Computed values

Task: estimate the r²SCAN+U result for In₃VF₆ in Pnnm, no. 58.
Answer: hole effective density of states (Nv) at room temperature 3e+19 cm^-3, splitting between the top valence band and the next same-spin band 0.00 eV and absolute energy difference between the majority- and minority-spin VBMs 0.02 eV

Q: What does r2SCAN give for Ra₃Sc₂AmO₉ in P-3m1, no. 164?
A: The hole effective density of states (Nv) at room temperature is 6.2e+19 cm^-3, the splitting between the top valence band and the next same-spin band is 0.09 eV and the absolute energy difference between the majority- and minority-spin VBMs is 0.31 eV.

Task: estimate the r²SCAN+U+rVV10 result for NaCaTiCl6 in C2/c.
Answer: hole effective density of states (Nv) at room temperature 3.3e+20 cm^-3, splitting between the top valence band and the next same-spin band 0.00 eV and absolute energy difference between the majority- and minority-spin VBMs 1.60 eV

Q: What does r²SCAN+U+rVV10 give for RbSrTiBr6 in Cc?
A: The hole effective density of states (Nv) at room temperature is 2.5e+20 cm^-3, the splitting between the top valence band and the next same-spin band is 0.00 eV and the absolute energy difference between the majority- and minority-spin VBMs is 1.07 eV.

Q: What does r2SCAN give for CrSbTe in P2₁3, no. 198?
A: The hole effective density of states (Nv) at room temperature is 7.7e+19 cm^-3, the splitting between the top valence band and the next same-spin band is 0.20 eV and the absolute energy difference between the majority- and minority-spin VBMs is 0.03 eV.

Task: estimate the r²SCAN+U result for NiTiO3 in P1.
Answer: hole effective density of states (Nv) at room temperature 2.7e+20 cm^-3, splitting between the top valence band and the next same-spin band 0.30 eV and absolute energy difference between the majority- and minority-spin VBMs 0.26 eV

Q: What does r2SCAN give for Ba₂Cu₂US₅ in C2/m, no. 12?
A: The hole effective density of states (Nv) at room temperature is 9.7e+19 cm^-3, the splitting between the top valence band and the next same-spin band is 0.30 eV and the absolute energy difference between the majority- and minority-spin VBMs is 0.53 eV.

Q: What does r²SCAN+U give for Mo₃O₄(PO₄)₃ in P-1, no. 2?
A: The hole effective density of states (Nv) at room temperature is 1.3e+20 cm^-3, the splitting between the top valence band and the next same-spin band is 0.07 eV and the absolute energy difference between the majority- and minority-spin VBMs is 1.34 eV.

Task: estimate the r²SCAN+U result for Na₃Ni₃AsO₈ in P-1, no. 2.
Answer: hole effective density of states (Nv) at room temperature 2e+20 cm^-3, splitting between the top valence band and the next same-spin band 0.00 eV and absolute energy difference between the majority- and minority-spin VBMs 0.95 eV

Q: What does r²SCAN+U give for K2MnF6 in P63mc?
A: The hole effective density of states (Nv) at room temperature is 2.5e+21 cm^-3, the splitting between the top valence band and the next same-spin band is 0.00 eV and the absolute energy difference between the majority- and minority-spin VBMs is 0.22 eV.

Q: What does r²SCAN+U+rVV10 give for Rb₂MnI₂Cl₄ in I4/mmm, no. 139?
A: The hole effective density of states (Nv) at room temperature is 3.4e+19 cm^-3, the splitting between the top valence band and the next same-spin band is 0.16 eV and the absolute energy difference between the majority- and minority-spin VBMs is 0.11 eV.

Q: What does r²SCAN+U give for Na₂Ti₃Cl₈ in C2/m, no. 12?
A: The hole effective density of states (Nv) at room temperature is 5.3e+20 cm^-3, the splitting between the top valence band and the next same-spin band is 0.03 eV and the absolute energy difference between the majority- and minority-spin VBMs is 0.09 eV.

Q: What does r²SCAN+U give for Rb₂UCl₄F₂ in C2/m, no. 12?
A: The hole effective density of states (Nv) at room temperature is 3.5e+20 cm^-3, the splitting between the top valence band and the next same-spin band is 0.18 eV and the absolute energy difference between the majority- and minority-spin VBMs is 1.76 eV.

Q: What does r2SCAN give for Na3AlCr2Se6 in C2/m?
A: The hole effective density of states (Nv) at room temperature is 5.1e+19 cm^-3, the splitting between the top valence band and the next same-spin band is 0.00 eV and the absolute energy difference between the majority- and minority-spin VBMs is 0.09 eV.

Task: estimate the r²SCAN+rVV10 result for C₂₂H₂₄CuN₄O₄ in P-1, no. 2.
Answer: hole effective density of states (Nv) at room temperature 7.3e+20 cm^-3, splitting between the top valence band and the next same-spin band 0.54 eV and absolute energy difference between the majority- and minority-spin VBMs 0.48 eV

Q: What does r2SCAN give for LuPuO₄ in P4/mmm, no. 123?
A: The hole effective density of states (Nv) at room temperature is 1.8e+19 cm^-3, the splitting between the top valence band and the next same-spin band is 0.21 eV and the absolute energy difference between the majority- and minority-spin VBMs is 0.05 eV.

Task: estimate the r²SCAN+U+rVV10 result for KSrMnCl₅ in C2/c, no. 15.
Answer: hole effective density of states (Nv) at room temperature 7.4e+19 cm^-3, splitting between the top valence band and the next same-spin band 0.01 eV and absolute energy difference between the majority- and minority-spin VBMs 0.60 eV

Task: estimate the r²SCAN+rVV10 result for Tl₂Ce₂MnSe₆ in C2/m, no. 12.
Answer: hole effective density of states (Nv) at room temperature 2.4e+20 cm^-3, splitting between the top valence band and the next same-spin band 0.00 eV and absolute energy difference between the majority- and minority-spin VBMs 0.18 eV

Q: What does r²SCAN+rVV10 give for C₆H₈CuN₆O₈ in P2₁/c, no. 14?
A: The hole effective density of states (Nv) at room temperature is 1.1e+21 cm^-3, the splitting between the top valence band and the next same-spin band is 0.00 eV and the absolute energy difference between the majority- and minority-spin VBMs is 0.03 eV.

Task: estimate the r²SCAN+U+rVV10 result for K₆VBr₈ in Fm-3m, no. 225.
Answer: hole effective density of states (Nv) at room temperature 1.7e+21 cm^-3, splitting between the top valence band and the next same-spin band 0.00 eV and absolute energy difference between the majority- and minority-spin VBMs 1.74 eV

Task: estimate the r²SCAN+U result for LiCuCrF6 in C2/c.
Answer: hole effective density of states (Nv) at room temperature 4.6e+20 cm^-3, splitting between the top valence band and the next same-spin band 0.00 eV and absolute energy difference between the majority- and minority-spin VBMs 0.94 eV

Q: What does r²SCAN+U give for Sr₃Cr₂O₈ in C2, no. 5?
A: The hole effective density of states (Nv) at room temperature is 2.6e+20 cm^-3, the splitting between the top valence band and the next same-spin band is 0.12 eV and the absolute energy difference between the majority- and minority-spin VBMs is 2.29 eV.

Q: What does r²SCAN+U+rVV10 give for TlCuCoCl₄ in I-4, no. 82?
A: The hole effective density of states (Nv) at room temperature is 2e+20 cm^-3, the splitting between the top valence band and the next same-spin band is 0.17 eV and the absolute energy difference between the majority- and minority-spin VBMs is 0.10 eV.

Task: estimate the r²SCAN+U result for CmVO3 in Pnma.
Answer: hole effective density of states (Nv) at room temperature 1.2e+20 cm^-3, splitting between the top valence band and the next same-spin band 0.02 eV and absolute energy difference between the majority- and minority-spin VBMs 1.50 eV

Task: estimate the r2SCAN result for Rb₄AuO₄ in I4/m, no. 87.
Answer: hole effective density of states (Nv) at room temperature 3.9e+20 cm^-3, splitting between the top valence band and the next same-spin band 0.00 eV and absolute energy difference between the majority- and minority-spin VBMs 0.16 eV

Q: What does r²SCAN+U give for hexagonal Rb₂MnF₆?
A: The hole effective density of states (Nv) at room temperature is 4.8e+21 cm^-3, the splitting between the top valence band and the next same-spin band is 0.00 eV and the absolute energy difference between the majority- and minority-spin VBMs is 0.22 eV.

Task: estimate the r²SCAN+U result for NaCo(CO₃)₂ in R-3, no. 148.
Answer: hole effective density of states (Nv) at room temperature 7.4e+20 cm^-3, splitting of the top two valence bands 0.00 eV and absolute energy difference between the majority- and minority-spin VBMs 0.13 eV

Task: estimate the r2SCAN result for Gd₃Cu₃Sb₄ in I-43d, no. 220.
Answer: hole effective density of states (Nv) at room temperature 3.2e+19 cm^-3, splitting between the top valence band and the next same-spin band 0.00 eV and absolute energy difference between the majority- and minority-spin VBMs 0.04 eV

Q: What does r2SCAN give for RbNpN2 in C2/m?
A: The hole effective density of states (Nv) at room temperature is 1.8e+20 cm^-3, the splitting between the top valence band and the next same-spin band is 0.35 eV and the absolute energy difference between the majority- and minority-spin VBMs is 0.53 eV.

Task: estimate the r²SCAN+U result for HfV3O9 in Cc.
Answer: hole effective density of states (Nv) at room temperature 3.5e+20 cm^-3, splitting between the top valence band and the next same-spin band 0.00 eV and absolute energy difference between the majority- and minority-spin VBMs 2.40 eV

Q: What does r²SCAN+U give for AgMgNiF₆ in C2/c, no. 15?
A: The hole effective density of states (Nv) at room temperature is 1.5e+20 cm^-3, the splitting between the top valence band and the next same-spin band is 0.07 eV and the absolute energy difference between the majority- and minority-spin VBMs is 0.36 eV.

Task: estimate the r2SCAN result for spinel ZnCr₂Se₄.
Answer: hole effective density of states (Nv) at room temperature 1.8e+20 cm^-3, splitting between the top valence band and the next same-spin band 0.00 eV and absolute energy difference between the majority- and minority-spin VBMs 0.09 eV